Calculated properties

According to HSE06, a random alloy of GaSe0.896S0.104 (P63/mmc) has a calculated E_g (with SOC) of 1.94 eV and a calculated band-gap bowing of 0.14 eV.
According to r2SCAN+rVV10, SrBi2As2 (R-3m) has a strain ε of the layer when freed from the bulk of -2.4 %, an interlayer spacing in the crystal of 8.23 angstrom and a minimum interatomic separation between neighbouring layers of 3.51 angstrom.